According to DFT (r2SCAN), N diffusion along the Σ7 (21-30)[0001] symmetric tilt grain boundary in hcp Ru (remark: this method missed its lab check) has a substitutional N energy relative to the most stable N site there of 0.79 eV and an E(N_i) − E(most stable N state there) of 0.00 eV. According to DFT (r2SCAN), N diffusion along the coincidence interface of Ru(0001) with Ti-terminated TiN(111) (matched at 16:13 surface cells, rotated by 13.9°, TiN strained by 0.3% and 0.3%) (remark: this method missed its lab check; an idealized interface) has a substitutional N energy relative to the most stable N site there of 1.77 eV and an E(N_i) − E(most stable N state there) of 0.00 eV. At the DFT (r2SCAN) level, N migration along the Σ5 (210)[001] symmetric tilt grain boundary in fcc Ir (remark: this method missed its lab check) shows a substitutional N energy relative to the most stable N site there of 0.42 eV and an E(N_i) − E(most stable N state there) of 0.00 eV.